Computed values

At the transition-state theory on rev-vdW-DF2//r²SCAN+rVV10 level, the reaction O-H* + HfCp2Me2 → O-Hf(C5H5)Me2* + CpH (HfCp2Me2 = bis(cyclopentadienyl)dimethylhafnium) at a full inhibitor layer of acetylacetone (enol) (bound by Hacac + OH* → C5H7O2* + H2O; 3.3 per nm²), less one molecule per cell, on amorphous HfO2 film surface with an areal OH density of 6.7/nm² (1.19 nm² cell, gas at 10 Pa) (remark: not checked against measurements; from a constrained structure, not a true saddle; one patch of a glass that a learned potential made; the final products' energy is unknown; with estimated vibrations) shows a log10 of the site-normalized net reaction rate in s⁻¹ at 150 °C, with competing channels neglected of -47.3, a log10 of the site-normalized net reaction rate in s⁻¹ at 250 °C, with competing channels neglected of -38.8 and a log10 of the site-normalized net reaction rate in s⁻¹ at 350 °C, with competing channels neglected of -33.0.
At the transition-state theory on rev-vdW-DF2//r²SCAN+rVV10 level, the reaction SiH4 → SiH3* + H* on clean p(2×2)-reconstructed Ge(100) surface with asymmetric dimers (1.28 nm² cell, gas at 10 Pa) (remark: this method missed its lab check on sticking probabilities; a lower path may exist; the product can fall back, so it assumes a further step that takes 1 s) shows a log10 of the site-normalized net reaction rate in s⁻¹ at 150 °C, with competing channels neglected of -2.6, a log10 of the site-normalized net reaction rate in s⁻¹ at 250 °C, with competing channels neglected of -1.7, a log10 of the site-normalized net reaction rate in s⁻¹ at 350 °C, with competing channels neglected of -1.5 and a log10 of the site-normalized net reaction rate in s⁻¹ at 450 °C, with competing channels neglected of -2.5.
According to transition-state theory on r²SCAN+rVV10, the reaction AlMe3 → AlMe2* + Me* (AlMe3 = trimethylaluminium) at a full inhibitor layer of aniline (bound by aniline → C6H6N* + ½ H2; 1.9 per nm²) on clean Ru(0001) surface (1.57 nm² cell, gas at 10 Pa) (remark: not checked against measurements; the product can fall back, so it assumes a further step that takes 1 s; with estimated vibrations) has a log10 of the site-normalized net reaction rate in s⁻¹ at 150 °C, with competing channels neglected of 4.5, a log10 of the site-normalized net reaction rate in s⁻¹ at 250 °C, with competing channels neglected of 2.4 and a log10 of the site-normalized net reaction rate in s⁻¹ at 350 °C, with competing channels neglected of -0.3.
At the transition-state theory on HSE06-D3(BJ)//r²SCAN+rVV10 level, the reaction O-H* + Ru(cymene)(chd) → O-Ru(cymene)(chd·H)* (Ru(cymene)(chd) = (1,3-cyclohexadiene)(p-cymene)ruthenium) at a full inhibitor layer of (dimethylamino)trimethylsilane (bound by SiMe3(NMe2) + H* → SiC3H9* + C2H7N; 0.7 per nm²) on methylated a-SiO2 (SiOCH model) with 2.8 Si-CH3 and 1.4 OH per nm² (1.45 nm² cell, gas at 10 Pa) (remark: not checked against measurements; from a constrained structure, not a true saddle; one patch of a glass that a learned potential made; the product can fall back, so it assumes a further step that takes 1 s; the slab may have a lower form; with estimated vibrations) shows a log10 of the site-normalized net reaction rate in s⁻¹ at 150 °C, with competing channels neglected of -15.0, a log10 of the site-normalized net reaction rate in s⁻¹ at 250 °C, with competing channels neglected of -13.8 and a log10 of the site-normalized net reaction rate in s⁻¹ at 350 °C, with competing channels neglected of -14.2.
According to transition-state theory on r²SCAN+rVV10, the reaction MoO2Cl2 → MoO2Cl2* (between the inhibitors) at a full inhibitor layer of butyltrihydroxysilane (bound by Si(nBu)(OH)3 → SiC4H11O3* + ½ H2; 5.6 per nm²), less one molecule per cell, on clean (100) surface of TiN (1.78 nm² cell, gas at 10 Pa) (remark: not checked against measurements; from a constrained structure, not a true saddle; the product can fall back, so it assumes a further step that takes 1 s; the top may be a constrained point on the way into the layer; with estimated vibrations) has a log10 of the site-normalized net reaction rate in s⁻¹ at 250 °C, with competing channels neglected of 2.8, a log10 of the site-normalized net reaction rate in s⁻¹ at 400 °C, with competing channels neglected of -1.0 and a log10 of the site-normalized net reaction rate in s⁻¹ at 550 °C, with competing channels neglected of -3.3.
At the transition-state theory on r²SCAN+rVV10 level, the reaction [C4H11N]* + MoO2Cl2 → [C4H11N]·MoO2Cl2 at a full inhibitor layer of butylamine (bound by BuNH2 → C4H11N*; 1.7 per nm²) on amorphous Si3N4 film surface with NH2 and NH site densities of 4.3 and 4.3 nm⁻², respectively (1.16 nm² cell, gas at 10 Pa) (remark: not checked against measurements; an unconfirmed saddle; its edge-sharing tetrahedra may be unusually reactive; one patch of a glass that a learned potential made; the slab has a lower form; with estimated vibrations) shows a log10 of the site-normalized net reaction rate in s⁻¹ at 250 °C, with competing channels neglected of 4.2, a log10 of the site-normalized net reaction rate in s⁻¹ at 400 °C, with competing channels neglected of 4.2 and a log10 of the site-normalized net reaction rate in s⁻¹ at 550 °C, with competing channels neglected of 4.1.
According to transition-state theory on rev-vdW-DF2//r²SCAN+rVV10, the reaction MoCl5 → MoCl4* + Cl* at a full inhibitor layer of butanethiol (bound by BuSH + OH* → C4H9S* + H2O; 4.1 per nm²), less one molecule per cell, on native oxide of molybdenum, modeled as amorphous MoO3 with 4.1 OH per nm² (1.46 nm² cell, gas at 10 Pa) (remark: not checked against measurements; a product has no bond to the surface, and might desorb; a structure isn't fully relaxed; a surface atom is drawn up, over an unknown barrier; from a constrained structure, not a true saddle; may be too low, as electrons probably enter the slab's coarsely sampled conduction band; one patch of a glass that a learned potential made; the product can fall back, so it assumes a further step that takes 1 s; with estimated vibrations) has a log10 of the site-normalized net reaction rate in s⁻¹ at 250 °C, with competing channels neglected of -0.9, a log10 of the site-normalized net reaction rate in s⁻¹ at 400 °C, with competing channels neglected of -3.0 and a log10 of the site-normalized net reaction rate in s⁻¹ at 550 °C, with competing channels neglected of -5.0.
According to transition-state theory on HSE06-D3(BJ)//r²SCAN+rVV10, the reaction InCp → In* + C5H5* (InCp = (cyclopentadienyl)indium) on amorphous Al2O3 film surface with an areal OH density of 7.2/nm² (1.11 nm² cell, gas at 10 Pa) (remark: r2SCAN+rVV10 missed its lab check on sticking probabilities; a higher saddle may lie on the way; one patch of a glass that a learned potential made; other bonds change too; the adsorbed molecule has a nearly broken bond; the product can fall back, so it assumes a further step that takes 1 s; the slab has a lower form; with estimated vibrations) has a log10 of the site-normalized net reaction rate in s⁻¹ at 150 °C, with competing channels neglected of -10.3, a log10 of the site-normalized net reaction rate in s⁻¹ at 250 °C, with competing channels neglected of -10.8, a log10 of the site-normalized net reaction rate in s⁻¹ at 350 °C, with competing channels neglected of -11.1 and a log10 of the site-normalized net reaction rate in s⁻¹ at 450 °C, with competing channels neglected of -11.3.